Crystal & Space group & Method & Remark & Highest phonon wavenumber at q = 0 (without LO–TO splitting) [1/cm] \\
\hline
Ge2PbC2 & Ima2 & PET-MAD-S 1.6 (machine-learned potential) & without LO-TO splitting & 1171 \\
RuCo & Pmma, no. 51 & BEEF-vdW & doubtful; without LO-TO splitting & 262 \\
CsNaOsO4 & I-4 & PBEsol & without LO-TO splitting & 884 \\
Nb$_{3}$MoRu$_{2}$ & P4/mmm, no. 123 & BEEF-vdW & without LO-TO splitting & 242 \\